Calculated properties

According to DFT (r2SCAN), ScAgSn (space group F-43m) has a ΔH_f of -0.48 eV atom⁻¹.
According to DFT (PBE), PrMo2Si2C (space group P4/mmm, no. 123) has a ΔH_f of -0.44 eV atom⁻¹.
At the DFT (PBE) level, FeCrO3 (space group R-3, no. 148) shows a ΔH_f of -1.61 eV atom⁻¹.
At the r2SCAN+rVV10 level, CaHg2Cl6 (space group Pnnm) shows a ΔH_f of -1.45 eV atom⁻¹.
At the DFT (r2SCAN) level, Tc3Ge (space group Pm-3m, no. 221) (no spin) shows a ΔH_f of 0.24 eV atom⁻¹.
According to DFT (LDA), CrRuP (space group Pnma, no. 62) has a ΔH_f of -0.47 eV atom⁻¹.
At the r2SCAN+rVV10 level, Ca6N (space group P-3m1, no. 164) shows a ΔH_f of -0.37 eV atom⁻¹.
According to DFT (r2SCAN), Li5V3O8 (space group C2, no. 5) has a ΔH_f of -2.52 eV atom⁻¹.
According to r2SCAN+rVV10, Na6CeO5 (space group I4mm) has a ΔH_f of -2.03 eV atom⁻¹.
At the r2SCAN+rVV10 level, (C3H10N)(BF4) (space group P2_1/m, no. 11) shows a ΔH_f of -1.03 eV atom⁻¹.
According to r2SCAN+rVV10, BaGa2Te4 (space group P4/nbm) has a ΔH_f of -0.93 eV atom⁻¹.
At the r2SCAN+rVV10 level, K2TlTaS4 (space group Ama2, no. 40) shows a ΔH_f of -1.23 eV atom⁻¹.
At the DFT (r2SCAN) level, LiYSeS (space group P2_12_12_1, no. 19) shows a ΔH_f of -2.00 eV atom⁻¹.
At the rev-vdW-DF2 level, As2TeSe2 (space group C2, no. 5) shows a ΔH_f of -0.05 eV atom⁻¹.
Experimentally, K2SiF6 (Fm-3m) has a formation enthalpy of -3.4041 eV/atom (298 K). At the r2SCAN+rVV10 level, hieratite (KSF) shows a ΔH_f of -3.46 eV atom⁻¹.
At the r2SCAN+U level, NaV2Cl6 (space group R3) shows a ΔH_f of -1.59 eV atom⁻¹.
At the r2SCAN+rVV10 level, K3Te2Se (space group P-62m, no. 189) shows a ΔH_f of -1.03 eV atom⁻¹.
At the DFT (r2SCAN) level, Sc2Si2B (space group Cmmm) shows a ΔH_f of -0.62 eV atom⁻¹.
According to r2SCAN+rVV10, Rb4Cu2Fe4O9 (space group P-1, no. 2) has a ΔH_f of -1.55 eV atom⁻¹.
According to r2SCAN+U, MnOF2 (space group C2/c, no. 15) has a ΔH_f of -2.12 eV atom⁻¹.
According to HSEsol, CuBeP (space group F-43m, no. 216) has a ΔH_f of -0.20 eV atom⁻¹.
At the DFT (r2SCAN) level, ScMnPd2 (space group Fm-3m, no. 225) shows a ΔH_f of -0.71 eV atom⁻¹.
According to r2SCAN+U, K2Ni3F12 (space group P-4m2, no. 115) has a ΔH_f of -2.04 eV atom⁻¹.
According to r2SCAN+D3, MgF2·4H2O (space group I4/m, no. 87) has a ΔH_f of -1.57 eV atom⁻¹.